First-principles data

- Cs2RbScF6 (I4/m, #87): r²SCAN average Bader volume of Cs 36.2 Å³, average Bader volume of Rb 24.0 Å³, average Bader volume of Sc 8.1 Å³, average Bader volume of F 16.8 Å³
- PbTh(PO4)2 (P-1, #2): r²SCAN average net Bader charge per Pb atom 1.56 e, average net Bader charge per Th atom 2.96 e, average net Bader charge per P atom 3.87 e, average net Bader charge per O atom -1.53 e
- TaV2Rh (P4_2/mmc, #131): r²SCAN DOS at E_F 0.57 per eV per atom
- CaCuCrSe3 (P2_1/m, #11): r²SCAN electron m* (∥ b) 0.75 m_0, electron effective mass along a 1.1 m_0
- Cs3PO3S (P2_1/m, #11): r²SCAN B/G 1.99, longitudinal elastic wave velocity (v_l) 3.20 km s⁻¹, transverse sound velocity 1.76 km s⁻¹, average sound speed v_avg 1.96 km s⁻¹, Debye temperature 200 K, glass limit of κ_lat 0.44 W/(m·K)
- KAg2 (P63/mmc): r²SCAN imaginary part of the interband dielectric function at 0.5 eV 40, imaginary part of the interband dielectric function at 0.75 eV 12, imaginary part of the interband dielectric function at 1 eV 16, imaginary part of the interband dielectric function at 1.25 eV 14, imaginary part of the interband dielectric function at 1.5 eV 11, imaginary part of the interband dielectric function at 2 eV 14
- Ti3NbSn2C2 (P3m1, #156), 119Sn nuclear gamma resonance (NGR) spectrum: r²SCAN average isomer shift relative to CaSnO3 or SnO2 2.01 mm/s
- Li5Sn2 (R-3m, #166): r²SCAN average imaginary part of the interband relative permittivity (800–2500 nm) 9.2
- Sr2BiAlO6 (P21/c): r²SCAN B/G 2.00, longitudinal elastic wave velocity (v_l) 6.16 km s⁻¹, transverse sound velocity 3.37 km s⁻¹, average sound speed v_avg 3.76 km s⁻¹, Debye temperature 482 K, glass limit of κ_lat 1.3 W/(m·K)
- SrLa2GeN4 (Cmcm, #63): r²SCAN electron effective mass m* 0.44 m_0
- Sr2Pt (C2/m): r²SCAN+rVV10 average Bader volume of Sr 31.1 Å³, average Bader volume of Pt 42.8 Å³
- Y3In3ZrSe8 (R-3m): r²SCAN+rVV10 shifted to the HSE06 gap calculated blueshift of the absorption onset from the bandgap 1.03 eV, E_onset (direct absorption, α = 10/μm) 2.05 eV, α at 589 nm (direct transitions only) 11 per μm, theoretical maximum power conversion efficiency of a 0.5 μm thick solar cell from direct absorption 7.2 %
- Ti3NbFe (C2/m, #12): r²SCAN elastic stiffness C46 -12.1 GPa
- CsAu3Se2 (P-3m1, #164): r²SCAN+rVV10 B/G 2.37, longitudinal elastic wave velocity (v_l) 1.89 km s⁻¹, transverse sound velocity 0.98 km s⁻¹, average sound speed v_avg 1.10 km s⁻¹, Debye temperature 106 K, glass limit of κ_lat 0.23 W/(m·K)
- PbTcO4Cl (C2/m, #12): r²SCAN+rVV10 electron effective mass along [10−1] 1.5 m_0, electron m* (∥ b) 4.6 m_0, electron effective mass along a direction 22° from [101] 7.3 m_0
- Y12Ni6Sb (Im-3): r²SCAN EFG tensor eigenvalue V_zz for Sb 0.00 ×10²¹ V/m²
- Rb2MoOF5 (I4mm, #107): r²SCAN+U shifted to the HSE06 gap E_onset (direct absorption, α = 1/μm) 5.75 eV, calculated blueshift of the absorption onset from the bandgap 2.44 eV, E_onset (direct absorption, α = 10/μm) 5.86 eV, α at 589 nm (direct transitions only) 0.00 per μm, theoretical maximum power conversion efficiency of a 0.5 μm thick solar cell from direct absorption 0.1 %
- TlCr(PO4)2 (R-3, #148): HSE calculated VBM–CBM gap 0.00 eV
- Fr2RbCeCl6 (Fm-3m, #225): r²SCAN+U E(VB) − E(VB−1) in the spin channel of the valence-band maximum 2.45 eV, magnitude of the VBM offset between spin channels 2.46 eV
- Mg2Ir5Si3 (Cmc21): r²SCAN DOS at E_F 0.36 per eV per atom
- Fe7PtN2 (Fm-3m, #225): r²SCAN total DOS at the Fermi energy calculated with SOC 0.40 per eV per atom, cohesive energy including spin-orbit coupling 4.83 eV/atom
- SrTeO4 (Pbcn): HSE calculated min. direct gap 4.34 eV, calculated E_gap with SO coupling 4.33 eV, calculated minimum vertical band gap in the presence of SOC 4.34 eV
- C13H15NO (P-1, #2): r²SCAN+rVV10 EFG tensor eigenvalue V_zz for O -14.2 ×10²¹ V/m², EFG asymmetry (O) 0.34, O quadrupolar coupling magnitude 8.80 MHz, highest ν_NQR(O) 2.58 MHz, EFG tensor eigenvalue V_zz for N -6.37 ×10²¹ V/m², EFG asymmetry (N) 0.45
- C14H14CdN4S2 (P21/c): HSE calculated min. direct gap 4.67 eV, calculated E_gap with SO coupling 4.67 eV
- Sr2MgCu4Ge3 (P-4m2, #115): r²SCAN E_f -0.33 eV/atom
- LiTaSe3 (C2, #5): r²SCAN shifted to the HSE06 gap refractive index n_b at 589 nm 2.48, n at 589 nm along the indicatrix axis 8° from the crystallographic c axis 2.96, refractive index at 589 nm nearly parallel to a* 3.61
- alpha-Ca3Al2N4: r²SCAN shear modulus G 75.2 GPa, modulus of elasticity 185 GPa, Poisson ratio 0.23, mass density 3.13 g cm⁻³, incompressibility K 112 GPa, universal anisotropy index A^U 0.30 [expt.: Ca3Al2N4 (monoclinic, second polymorph): density = 3.166 g/cm³ (single crystal, calculated from X-ray cell)]
- MgZrZn (I4mm, #107): r²SCAN Zr 4d PDOS per atom integrated over occupied states 3.6, Zr 4d-band center vs. E_F (occupied states) -1.42 eV, Zn 3d PDOS per atom integrated over occupied states 10, Zn 3d-band center vs. E_F (occupied states) -7.35 eV
- CsNaZrS3 (Cmcm, #63): r²SCAN+rVV10 NN Zr–S separation 2.34 Å, NN Na–S separation 2.70 Å, NN Cs–S separation 3.54 Å
- Dy(SeO3)Cl (Pnma, #62): r²SCAN Dy 5d PDOS per atom integrated over occupied states 1.2, occupied Dy 5d band center relative to the valence band maximum -2.67 eV, Se 4p PDOS per atom integrated over occupied states 2.1, occupied Se 4p band center relative to the valence band maximum -4.55 eV, Cl 3p PDOS per atom integrated over occupied states 5.5, occupied Cl 3p band center relative to the valence band maximum -1.14 eV
- K2YGaCl6 (R3, #146): r²SCAN+rVV10 EFG tensor eigenvalue V_zz for Y 0.84 ×10²¹ V/m², EFG asymmetry (Y) 0.00, EFG tensor eigenvalue V_zz for Ga 0.72 ×10²¹ V/m², EFG asymmetry (Ga) 0.00, Ga quadrupolar coupling magnitude 2.96 MHz, highest ν_NQR(Ga) 1.48 MHz
- Rb3Y2InO6 (C2/m, #12): HSE calculated min. direct gap 4.67 eV, calculated E_gap with SO coupling 4.56 eV